First-principles data

r2SCAN+rVV10 with HSE06 band edges gives As2SeS2 in P2_1/c a p-type pinning level above the valence band edge of -0.06 eV and an n-type doping limit (E_CBM − EF) of -0.05 eV.
r²SCAN gives a random solid solution of Ti5Si0.75Ga2.25 in P6_3/mcm a ΔE_mix of -2.9 meV/atom, an interaction parameter Ω of -0.041 eV per shared site, a total spin moment per atom of 0.14 Bohr magnetons per atom, a density ρ of 5.36 g/cm³ and an excess volume over the linear Vegard interpolation between end members of -0.1 %.
HSE predicts that the (001) surface of Cu2CdGeTeSe3 in Cm (ending in half a plane of Cu over 2 Se, from the bulk band edges) has an ionisation energy of 5.31 eV.
r²SCAN gives the (101) surface of Nb6MoMn in I4/mmm (ending in half a plane of Nb over Mn) a work function of 3.94 eV.
r2SCAN+rVV10 with HSE06 band edges predicts that N incorporated on the Se sublattice (N_Se) in MgZnSe2 in R3m (on the 3a site, fractional coordinates 0, 0, 0.62) (remark: further charges may be stable) has a number of singly occupied orbitals in the 0 charge state of 1 and a number of singly occupied orbitals in the -1 charge state of 0.00.
HSE gives N incorporated on the O sublattice (N_O) in Bi3ScO6 in R-3 (Wyck. 18f, x/a = 0.02, y/b = 0.17, z/c = 0.88) (remark: further charges may be stable) a trap level Et − Ev (+/-) of 1.00 eV and a trap depth Ec − Et (+/-) of 2.47 eV.
r²SCAN gives the Ca–Sn complex (Ca_Ga–Sn_Ga) in β-gallia in C2/m a binding energy of the complex (Ca_Ga^{×} + Sn_Ga^{•} -> (Ca_Ga-Sn_Ga)^{•}, positive if bound) of 0.17 eV and a binding energy of the complex (Ca_Ga′ + Sn_Ga^{•} -> (Ca_Ga-Sn_Ga)^{×}, positive if bound) of 0.46 eV.
HSE predicts that Cl incorporated on the O sublattice (Cl_O) in PdGeO4 in C2/m (atomic position 4i: 0.11, 0, 0.38) (remark: further charges may be stable) has a trap level Et − Ev (+/0) of 2.17 eV and a trap depth Ec − Et (+/0) of 0.94 eV.
r2SCAN+U predicts that the (010) surface of La2MnGaO6 in P21/c (ending in 2 O over La) has an on-site magnetic moment μ of the outermost Mn atoms of 3.22 Bohr magnetons.
r²SCAN predicts that a random solid solution of (Ga0.9375Lu0.0625)2O3 in C2/m has a ΔE_mix of 23.6 meV/atom, an interaction parameter Ω of 1.006 eV per shared site, a density ρ of 6.21 g/cm³ and an excess volume over the linear Vegard interpolation between end members of 0.3 %.
HSE gives F on O's site next to Mg on Al's site in α-Al2O3 in R-3c (remark: shallow levels aren't counted) a highest stable q of 1 e and a min. stable charge state of -2 e.
r2SCAN+rVV10 gives FeC6H2O4N2·2H2O(010) in P-1 (top layer H, then O, H and O) an outward relaxation of surface H atoms relative to the slab center of 0.08 Å.
HSE predicts that the La self-interstitial (La_i) in La3YO6 in Ia-3 (remark: further charges may be stable) has a trap level Et − Ev (3+/2+) of 3.46 eV, a trap depth Ec − Et (3+/2+) of 1.08 eV, a trap level Et − Ev (2+/0) of 4.01 eV and a trap depth Ec − Et (2+/0) of 0.52 eV.
r²SCAN gives Rb2PdH4(201) in P4_2/mnm (top layer H, then a half-occupied layer of Rb, H and Pd) a surface energy of 0.19 J/m2.
r²SCAN predicts that anhydrous sodium sulfate-V(010) (top layer 2 O, then Na) has a surface energy of 0.49 J/m2.
HSE gives the (010) surface of HfTiO4 in Cmmm (ending in O over HfTiO2, from the bulk band edges) an electron affinity of 4.50 eV.
r2SCAN+U gives Sr3CaMnO6(10-11) in R-3c (top layer O, then SrCa, from the bulk band edges) an ionisation energy of 3.98 eV.
r2SCAN+U gives a neutral O vacancy defect (v_O) in InMoO4 in Cmmm (Wyckoff 4i, x = 0, y = 0.32, z = 0, oxygen-rich growth) a ΔM_tot of 2 Bohr magnetons.
HSE predicts that a Cu vacancy defect (v_Cu) in CuAu-ordered copper aluminum sulfide has a trap level Et − Ev (0/-) of 0.23 eV and a trap depth Ec − Et (0/-) of 2.53 eV.
HSE predicts that Cl incorporated on the O sublattice (Cl_O) in tellurium dioxide (TeO2) in C2/c (remark: further charges may be stable) has a trap level Et − Ev (+/-) of 2.45 eV and a trap depth Ec − Et (+/-) of 1.32 eV.
r2SCAN with HSE06 band edges predicts that the Mg self-interstitial (Mg_i) in magnesium cyanamide (MgCN2) in R-3m has an emission bandwidth at 300 K for electron capture by a center of charge +2 of 0.81 eV.
r2SCAN with HSE06 band edges gives Ce on Sr's site in SrHfO3 in Pnma (in the growth that favours it most) (remark: further charges may be stable) a formation energy at the VBM for charge state +2 of -6.84 eV, a formation energy at the VBM for charge state +1 of -4.51 eV and a formation energy at the VBM for charge state 0 of 0.84 eV.
r2SCAN with HSE06 band edges gives C on N's site in Ga3AlN4 in P-43m (remark: further charges may be stable) a number of singly occupied orbitals in the +1 charge state of 2, a number of singly occupied orbitals in the 0 charge state of 1 and a number of singly occupied orbitals in the -1 charge state of 0.00.
r²SCAN predicts that the (0001) surface of Ho2O2S in P-3m1 (ending in O over Ho) (remark: 4f levels left out) has a computed forbidden gap width at the crystal surface of 3.41 eV.
r²SCAN predicts that the (100) surface of Nb5Sb4 in I4/m (ending in Sb over Nb) has an outward relaxation of surface Sb atoms relative to the slab center of 0.46 Å.
r2SCAN+rVV10 with HSE06 band edges predicts that a Ga vacancy defect (v_Ga) in gallium(II) sulfide (GaS) in P-6m2 (Wyckoff position 2h (1/3, 2/3, 0.42), at the chemical potential limit that most favours the defect) (remark: further charges may be stable) has a formation energy at the VBM for charge state +1 of 3.27 eV, a formation energy at the VBM for charge state 0 of 2.99 eV and a formation energy at the VBM for charge state -1 of 3.10 eV.
r2SCAN+rVV10 gives C4H14CdCl4N2(010) in P2_1/c (top layer Cl, then H) a scalar surface stress ½ Tr f (positive if tensile) of 0.0 N/m.
r2SCAN+rVV10 gives a random alloy of MoS1.485Te0.515 in R3m an average volume per atom of 20.6 Å³/atom.
r2SCAN+rVV10 with HSE06 band edges predicts that Ni on Pt's site in Rb2PtCl6 in Fm-3m (remark: further charges may be stable) has a trap level Et − Ev (0/-) of 2.18 eV, a trap depth Ec − Et (0/-) of 0.97 eV, a trap level Et − Ev (-/2-) of 3.09 eV and a trap depth Ec − Et (-/2-) of 0.06 eV.
r²SCAN gives the (11-20) surface of SmCuO2 in R-3m (ending in SmCuO2 over SmCuO2) (remark: 4f levels left out) a computed forbidden gap width at the crystal surface of 2.27 eV.
DD-RSH-CAM gives Sb on Nb's site in ferroelectric LiNbO3 in R3c a zero-phonon energy for electron capture at a centre of charge +1 of 4.43 eV, a lattice reorganization energy λ (e⁻ capture, initial q = +1) of 1.63 eV, an avg. phonon energy (e⁻ capture at q = +1) of 58 meV, a lower bound on the HR factor for electron capture at charge +1 of 28.2, a classical activation energy for non-radiative electron capture by a centre of charge +1 of 1.20 eV and a luminescence peak if a centre of charge +1 captures an electron radiatively of 2.80 eV.
r2SCAN with HSE06 band edges predicts that antisite Ge on the Cu sublattice (Ge_Cu) in wurtzite-stannite Cu2HgGeS4 in Pmn2_1 (remark: further charges may be stable) has a zero-phonon energy for electron capture at a centre of charge +3 of 0.91 eV, a lattice reorganization energy λ (e⁻ capture, initial q = +3) of 0.57 eV, an avg. phonon energy (e⁻ capture at q = +3) of 31 meV, a lower bound on the HR factor for electron capture at charge +3 of 18.8 and a classical activation energy for non-radiative electron capture by a centre of charge +3 of 0.05 eV.